Relaxed structures from a DFT study of the gas-phase protolysis Ti(CH3O)I3 + CH3OH → Ti(CH3O)2I2 + HI

They can include metastable forms and fragments. Learned potentials proposed many of the starting structures.

The reactants' complex (2 C, 7 H, 3 I, 2 O and 1 Ti atoms, singlet), relaxed in ωB97X-D3(BJ):
15
pbc="F F F"
Ti -0.07 -0.271 0.113
C 0.728 -2.834 1.624
H 0.855 -2.43 2.642
H -0.018 -3.644 1.631
H 1.691 -3.215 1.25
O 0.284 -1.806 0.781
I 1.91 -0.151 -1.516
I -2.318 -0.841 -0.992
I 0.211 0.868 2.451
C -0.614 2.42 -1.712
H -1.098 1.688 -2.369
H -1.237 3.323 -1.642
H 0.387 2.66 -2.099
O -0.514 1.807 -0.416
H -0.197 2.427 0.256
